breaking of the Si–C bond in SiF3-CH2SiH3 (model cluster for SiC or SiCO) by aqueous H3PO4, 3 further explicit waters, etchant at 1 mol/L, an alternative to the lowest path found, associative path | LC-ωPBE-D3(BJ)/SMD//B3LYP-D4 (remark: this method missed its lab check) | maximum Gibbs energy rise from the reactants or any minimum to a later transition state at 25 °C: 152.5 kJ/mol